DFT results

| crystal | space group | system | theory | result |
|---|---|---|---|---|
| MnTi3O8 | P63mc | - | r²SCAN+U | electron eff. mass (ab plane) 7.2 m0; electron effective mass along c 4.4 m0 |
| Na3Li2IrO6 | C2/m | - | r²SCAN | magnetization M 0.17 μB/atom |
| Na2YBiS4 | P2/m | - | r²SCAN | electron band mass 0.44 m0 |
| Au6Zn2Sn | C2/m | - | r²SCAN | mean atomic volume 18.2 Å³ per atom |
| K2ZnO2 | Ibam | - | r²SCAN | potassium 3p occupation number per atom 6.0; VBM-referenced center of mass of the occupied K 3p partial DOS -13.24 eV; zinc 3d occupation number per atom 10; VBM-referenced center of mass of the occupied Zn 3d partial DOS -4.74 eV; oxygen 2p occupation number per atom 5.4; VBM-referenced center of mass of the occupied O 2p partial DOS -1.43 eV |
| C22H17As | P21 | - | r²SCAN+rVV10 | conduction-band effective mass along b 1.0 m0 |
| Hf6PtSb2 | P-62m | 121Sb Mössbauer spectrum | r²SCAN | Sb Mössbauer isomer shift with respect to InSb 2.41 mm/s; eQV_zz(Sb) 0.38 mm/s; electric field gradient (EFG) Vzz at antimony nuclei -0.86 ×10²¹ V/m²; ηQ(Sb) 0.00 |
| Cs2PbCl4 | I4/mmm | - | r²SCAN+rVV10 | electron band mass 0.40 m0 |
| RbNF6 | R-3 | - | r²SCAN | shortest N–F bond length 1.56 Å; shortest Rb–F bond length 2.98 Å |
| V8MoCr2 | C2/m | - | r²SCAN | V 3d partial density of states at the Fermi level per eV per V atom 1.25; Mo 4d partial density of states at the Fermi level per eV per Mo atom 0.46; Cr 3d partial density of states at the Fermi level per eV per Cr atom 0.74 |
| Mn2FeZnN | P4/mmm | - | r²SCAN | largest local spin moment inside an integration sphere 3.04 μB |
| B2 ErCd | - | - | r²SCAN | unscreened Drude plasma frequency ħω_p 4.61 eV; lowest bulk plasmon energy 12.57 eV; plasmonic figure of merit −ε′/ε″ at 633 nm 0.01; solar absorptance αs (opaque) 47 %; light transmittance τv of a 10 nm layer 30 %; mean interband ε″ (800–2500 nm) 14 |